Simulation summary

SCAN predicts that α-Mg (P = 8 GPa) has an average DOS within approximately ±0.2 eV of the Fermi level of 0.344 states/eV per atom.